compound; system; theory; remark; Arrhenius activation energy of molecular desorption (400 °C) [eV]; log10 of the rate constant of molecular desorption in s⁻¹ (250 °C); log10 of the rate constant of molecular desorption in s⁻¹ (400 °C); log10 of the rate constant of molecular desorption in s⁻¹ (550 °C)
amorphous SiO2 with 4.1 OH per nm²; "MoO2Cl2 adsorbed on a full inhibitor layer of 1,3-diisopropylimidazol-2-ylidene (bound by IiPr + H* → C9H17N2*; 0.7 per nm²), 1.45 nm² cell"; transition-state theory on optB88-vdW//r²SCAN+rVV10; "not checked against measurements; one patch of a glass that a learned potential made; the slab has a lower form; with estimated vibrations"; 1.37; 4.1; 7.1; 8.9